Calculated properties

Calculations on caesium zirconate (Cmcm, orthorhombic) with r²SCAN yield a calculated least direct gap of 4.44 eV. With HSEsol, we obtain for thallium hexachlorostannate (Fm$\bar{3}$m, cubic) a calculated least direct gap of 3.82 eV, a calculated band gap with spin-orbit coupling of 3.64 eV, a density of 5.05 g/cm³ and an energy above competing phases of -55 meV/atom. Calculations on mercury oxide (Pccn, orthorhombic) with r2SCAN+rVV10 yield a calculated least direct gap of 1.58 eV. Calculations on Mo$_{3}$O$_{5}$ (C2/c, monoclinic) with r2SCAN+U yield a calculated least direct gap of 1.11 eV.